Simulation summary

RuRh7Pt4 (space group P-3m1), Al_Pt defect (site 1 of 2), 6.25% Al doping by rev-vdW-DF2 -> density of states within about 0.4 eV of the Fermi energy 1.336 states/eV per atom
Zr2Ti3NbN6 (space group Pmm2), Va_N^{×} defect (site 2 of 6), 48-atom supercell, referenced to the pure elements by r²SCAN -> energy of formation 2.46 eV
Hf3Ti2W3C4 (space group P3m1) by HSE -> density of states within about 0.4 eV of the Fermi energy 0.553 states/eV per atom
Sn2WMo2S10 (space group Cm), 2D sheet, layer count 1 by DFT-LDA -> electron affinity (EA) 5.58 eV
Co8Fe4Si3Ge (space group P4/mmm) by MS-PBEl (remark: doubtful: it includes the strain energy of another functional's geometry) -> formation enthalpy -0.35 eV atom⁻¹
C14 Laves phase TiCr2, Si_Cr defect (6-fold site), 1 in every 24 substituted by GGA-PBEsol -> ΔE_sub -1.64 eV
Cs2AgAuTe2 (space group P-6m2), Ba_Cs defect, 1 in every 8 substituted by DFT-LDA (remark: doubtful: it includes the strain energy of another functional's geometry) -> ΔE_sub -0.24 eV
FeInGaSe4 (space group I-4) by PBEsol+DMFT -> long-time d-shell moment in the paramagnet (maximum over sites) 3.302 μ_B, largest unscreened (instantaneous) d-shell local moment 3.378 μ_B
SnGe6Se2S3Te2 (space group Imm2) by HSE (remark: doubtful: it includes the strain energy of another functional's geometry) -> mixing energy relative to SnGe6Se5Te2 and SnGe6S5Te2 in the Imm2 structure 6.317 meV per atom
BaPd2Al5 (space group Immm) by r²SCAN -> density of states within about 0.4 eV of the Fermi energy 0.320 states/eV per atom
PdAgF4 (space group C2/m), (100) surface, 7.1 Å film by GGA-PBEsol -> nearest-neighbor distance averaged over all atoms 2.049 Å, geometric slab thickness excluding atomic radii 6.157 Å, separation of the closest pair of atoms 1.965 Å
Ag2CdSnTeS2Se (space group Cm) by DFT-LDA -> mixing energy relative to Ag2CdSnS3Se and Ag2CdSnTe3Se in the Cm structure 14.17 meV per atom